Simulation summary

According to DFT (PBEsol), KNa₇O₄ (P3m1) has an E_f of -1.1 eV per atom.